Relaxed structures from a DFT study of Pd2Si (P-62m); Fe2P-type structure, in tension along [10-10]

They can include metastable forms, forms that only their symmetry keeps from distorting, and reference structures, such as a clean host or a free molecule. Many lattices were held, and may come from another functional.

The crystal (Pd2Si), relaxed in RPBE with its tensile strain held at 30% and its other strains free:
{"group": "Amm2", "cell": {"a": 2.94, "b": 14.792, "c": 6.518}, "sites": [["Pd", "2a", 0, 0, 0.7551], ["Pd", "2b", 0.5, 0, 0.3941], ["Pd", "4d", 0, 0.1314, 0.1328], ["Pd", "4e", 0.5, 0.2063, 0.7697], ["Si", "2b", 0.5, 0, 0.0372], ["Si", "4d", 0, 0.1453, 0.5043]]}

The crystal (Pd2Si), relaxed in RPBE with its tensile strain held at 32.5% and its other strains free:
{"group": "Amm2", "cell": {"a": 2.927, "b": 15.077, "c": 6.48}, "sites": [["Pd", "2a", 0, 0, 0.7555], ["Pd", "2b", 0.5, 0, 0.3951], ["Pd", "4d", 0, 0.13, 0.1324], ["Pd", "4e", 0.5, 0.2088, 0.7662], ["Si", "2b", 0.5, 0, 0.0385], ["Si", "4d", 0, 0.1429, 0.5068]]}

The crystal (Pd2Si), relaxed in RPBE with its tensile strain held at 35% and its other strains free:
{"group": "Amm2", "cell": {"a": 2.917, "b": 15.361, "c": 6.449}, "sites": [["Pd", "2a", 0, 0, 0.7563], ["Pd", "2b", 0.5, 0, 0.3961], ["Pd", "4d", 0, 0.1288, 0.1326], ["Pd", "4e", 0.5, 0.2108, 0.7619], ["Si", "2b", 0.5, 0, 0.0398], ["Si", "4d", 0, 0.1406, 0.5093]]}

The crystal (Pd2Si), relaxed in RPBE with its tensile strain held at 37.5% and its other strains free:
{"group": "Amm2", "cell": {"a": 2.907, "b": 15.646, "c": 6.426}, "sites": [["Pd", "2a", 0, 0, 0.7574], ["Pd", "2b", 0.5, 0, 0.3974], ["Pd", "4d", 0, 0.1277, 0.1335], ["Pd", "4e", 0.5, 0.2121, 0.7566], ["Si", "2b", 0.5, 0, 0.0415], ["Si", "4d", 0, 0.1381, 0.5117]]}

The crystal (Pd2Si), relaxed in RPBE with its tensile strain held at 40% and its other strains free:
{"group": "Amm2", "cell": {"a": 2.897, "b": 15.93, "c": 6.41}, "sites": [["Pd", "2a", 0, 0, 0.7584], ["Pd", "2b", 0.5, 0, 0.3985], ["Pd", "4d", 0, 0.1266, 0.1353], ["Pd", "4e", 0.5, 0.213, 0.7506], ["Si", "2b", 0.5, 0, 0.043], ["Si", "4d", 0, 0.1359, 0.5142]]}

The crystal (Pd2Si), relaxed in RPBE with its tensile strain held at 42.5% and its other strains free:
{"group": "Amm2", "cell": {"a": 2.886, "b": 16.215, "c": 6.395}, "sites": [["Pd", "2a", 0, 0, 0.7599], ["Pd", "2b", 0.5, 0, 0.4002], ["Pd", "4d", 0, 0.1253, 0.1371], ["Pd", "4e", 0.5, 0.2144, 0.7436], ["Si", "2b", 0.5, 0, 0.0451], ["Si", "4d", 0, 0.1339, 0.5167]]}

The crystal (Pd2Si), relaxed in RPBE with its tensile strain held at 45% and its other strains free:
{"group": "Amm2", "cell": {"a": 2.878, "b": 16.499, "c": 6.39}, "sites": [["Pd", "2a", 0, 0, 0.7618], ["Pd", "2b", 0.5, 0, 0.4022], ["Pd", "4d", 0, 0.124, 0.1397], ["Pd", "4e", 0.5, 0.2151, 0.7354], ["Si", "2b", 0.5, 0, 0.0475], ["Si", "4d", 0, 0.1318, 0.5191]]}

The crystal (Pd2Si), relaxed in RPBE with its tensile strain held at 52.5% and its other strains free:
{"group": "Amm2", "cell": {"a": 2.856, "b": 17.353, "c": 6.45}, "sites": [["Pd", "2a", 0, 0, 0.7709], ["Pd", "2b", 0.5, 0, 0.4114], ["Pd", "4d", 0, 0.1187, 0.1544], ["Pd", "4e", 0.5, 0.2164, 0.6971], ["Si", "2b", 0.5, 0, 0.0577], ["Si", "4d", 0, 0.1242, 0.5285]]}

The crystal (Pd2Si), relaxed in RPBE with its tensile strain held at 47.5% and its other strains free:
{"group": "Amm2", "cell": {"a": 2.869, "b": 16.784, "c": 6.4}, "sites": [["Pd", "2a", 0, 0, 0.7643], ["Pd", "2b", 0.5, 0, 0.4047], ["Pd", "4d", 0, 0.1225, 0.1436], ["Pd", "4e", 0.5, 0.2157, 0.7248], ["Si", "2b", 0.5, 0, 0.0503], ["Si", "4d", 0, 0.1294, 0.5219]]}

The crystal (Pd2Si), relaxed in RPBE with its tensile strain held at 50% and its other strains free:
{"group": "Amm2", "cell": {"a": 2.861, "b": 17.068, "c": 6.423}, "sites": [["Pd", "2a", 0, 0, 0.7675], ["Pd", "2b", 0.5, 0, 0.408], ["Pd", "4d", 0, 0.1207, 0.1489], ["Pd", "4e", 0.5, 0.2164, 0.7112], ["Si", "2b", 0.5, 0, 0.054], ["Si", "4d", 0, 0.1269, 0.5252]]}
